Computed values

* KTl(HF2)2 (I422): HSE calculated energy band gap 5.76 eV
* CaCu3Si2 (C2/m): r²SCAN ε_2^inter(3 eV) 9.5, ε_2^inter(5 eV) 7.4